compound	symmetry	system	method	remark	minimum first-shell coordination distance d$_{min}$ of Ge [Å]	maximum distance from Ge to its first-shell neighbors [Å]
GeSi$_3$O$_8$	C2	-	PBEsol	-	1.741	1.743
magnesium germanium nitride	P3m1	uniaxially strained by -0.8% along [0001]	PBE	doubtful	1.784	1.784
GeSi$_2$O$_6$	C222	(100) plane strained biaxially by +1%	PBEsol	doubtful	1.752	1.752
Ni4GeSi3	P21	-	PBEsol	-	2.325	2.723